Simulation summary

crystal & symmetry & system & functional & result \\
\hline
HfTe2 & - & sheet, +1% biaxial strain in its plane & DFT-PBE & density of states within about 0.2 eV of the Fermi energy 0.199 states/eV per atom; strain energy per atom 1.381 meV per atom; mean in-plane 2D stress (positive = tensile) 0.559 N/m \\
Ge₂Si₂TaW & No. 12 & +1% isotropic strain within the (010) plane & DFT-PBEsol & cell parameter a 8.857 Å; b-axis lattice constant 3.256 Å; unit-cell parameter c 6.626 Å; mass density 10.61 g/cm^3; average nearest-neighbour interatomic distance 2.685 Å; min. Si–1NN distance 2.683 Å \\